DFT results

With r²SCAN+rVV10, we obtain for BaMgSn (space group P4/nmm) a density of 4.74 g/cm³, an energy above competing phases of -85 meV/atom, a cohesive energy of 3.22 eV/atom and a states at Fermi level of 0.09 per eV per atom.